RPBE run on Cd2SSe [P4/mmm], (110) surface, 10.9 Å film (remark: doubtful: it includes the strain energy of another functional's geometry) finished: surface energy per unit area = 0.03 J m-2
revPBE run on CsCl-type ScCu (110), 9.2 Å film (remark: doubtful: it includes the strain energy of another functional's geometry) finished: surface energy per unit area = 1.17 J m-2
LDA run on Mg5ZnO6 [C2/m], (100) surface, 6.4 Å film (remark: doubtful: it includes the strain energy of another functional's geometry) finished: surface energy per unit area = 1.24 J m-2
SevenNet-l3i5+D3(BJ) (machine-learned potential) run on monoclinic Ag2CO3 (001), 10.0 Å film finished: surface energy per unit area = 0.53 J m-2
PET-OMat-S (machine-learned potential) run on Mn2PdNi (110) [P4/mmm], 8.1 Å film finished: surface energy per unit area = 1.59 J m-2
PBEsol run on C14 ZrAl2 [P63/mmc], (10-10) surface, 13.7 Å film finished: surface energy per unit area = 1.84 J m-2
RPBE run on CeTe [Fm-3m], (001) surface, 6.2 Å film (remark: doubtful: it includes the strain energy of another functional's geometry) finished: surface energy per unit area = 0.21 J m-2
PET-OMat-S (machine-learned potential) run on PtPdSi2 (010) [P2_1/m], 3.6 Å film finished: surface energy per unit area = 1.10 J m-2
r2SCAN run on TiTaSi2 (11-20) [R-3m], 3.6 Å film (remark: doubtful: it includes the strain energy of another functional's geometry) finished: surface energy per unit area = 1.83 J m-2
PBEsol run on Al2Cu (10-10) [P-3m1], 7.4 Å film finished: surface energy per unit area = 1.16 J m-2
PBE+D3(BJ) run on In3PAsSb (11-20) [P3m1], 8.9 Å film (remark: doubtful: it includes the strain energy of another functional's geometry) finished: surface energy per unit area = 0.57 J m-2
PBEsol run on beta-Co (001), 6.9 Å film finished: surface energy per unit area = 2.93 J m-2; vs measured: Co (Fm-3m): mean surface energy = 1.95 J/m² (solid at melting point)
r2SCAN run on zinc-blende GaP (110), 15.4 Å film (remark: doubtful: it includes the strain energy of another functional's geometry) finished: surface energy per unit area = 0.91 J m-2; vs measured: surface energy = 1.5 J/m² (single crystal, (110) face, indentation bend fracture)
r²SCAN+rVV10 run on In2AlSb2As [P3m1], (11-20) surface, 11.1 Å film (remark: doubtful: it includes the strain energy of another functional's geometry) finished: surface energy per unit area = 0.61 J m-2
PBE run on rock-salt NbC (001) [Fm-3m], 13.3 Å film (remark: doubtful: it includes the strain energy of another functional's geometry) finished: surface energy per unit area = 1.31 J m-2; vs measured: NbC (Fm-3m): mean surface energy = 2.35 J/m²
MACE-MPA-0 (machine-learned potential) run on La2SO6 (001) [C2/c], 15.9 Å film finished: surface energy per unit area = 0.89 J m-2
SevenNet-0 (machine-learned potential) run on SrZn2Sb2 (11-20) [P-3m1], 6.7 Å film finished: surface energy per unit area = 0.41 J m-2
PET-OMat-S (machine-learned potential) run on VMoN2 (10-10) [P6_3/mmc], 4.8 Å film finished: surface energy per unit area = 2.12 J m-2
PBE+D3 run on MgCdZn3Se5 (11-20) [R3m], 8.2 Å film finished: surface energy per unit area = 0.54 J m-2
PBEsol run on MnFePtNi (11-20) [R3m], 8.0 Å film (remark: not the ground state) finished: surface energy per unit area = 2.28 J m-2
PBE run on L10 FeNi (110) [P4/mmm], 7.0 Å film (remark: doubtful: it includes the strain energy of another functional's geometry) finished: surface energy per unit area = 2.39 J m-2
PBEsol run on WMo (100) [Cmmm], 4.7 Å film finished: surface energy per unit area = 4.17 J m-2
PBE run on Mo [Im-3m], (001) surface, 7.9 Å film finished: surface energy per unit area = 3.32 J m-2; vs measured: Mo (Im-3m): mean surface energy = 2.6 J/m²
PBEsol run on BPS4 (100) [I-4], 13.2 Å film finished: surface energy per unit area = 0.59 J m-2
PBE run on CoAl (10-11) [R-3m], 4.7 Å film finished: surface energy per unit area = 1.26 J m-2
PBEsol run on Ta4VC5 (010) [Immm], 8.8 Å film finished: surface energy per unit area = 1.72 J m-2
LDA run on AlBN2 (010) [Pmc2_1], 10.0 Å film (remark: doubtful: it includes the strain energy of another functional's geometry) finished: surface energy per unit area = 3.09 J m-2
r2SCAN run on MgAg3 (100) [I4/mmm], 6.1 Å film (remark: doubtful: it includes the strain energy of another functional's geometry) finished: surface energy per unit area = 1.03 J m-2
rigid-ion Morse (force field) run on high-temperature clinoenstatite (MgSiO3), (001) surface, 5.0 Å film finished: surface energy per unit area = 1.49 J m-2
PBEsol run on Ru2IrNi2Al5 [P4mm], (110) surface, 8.4 Å film finished: surface energy per unit area = 2.20 J m-2
PBE run on YInN2 [I41/amd], (001) surface, 7.0 Å film finished: surface energy per unit area = 0.95 J m-2
PBEsol run on TiSi (010) [Cmmm], 10.2 Å film (remark: doubtful: it includes the strain energy of another functional's geometry) finished: surface energy per unit area = 1.38 J m-2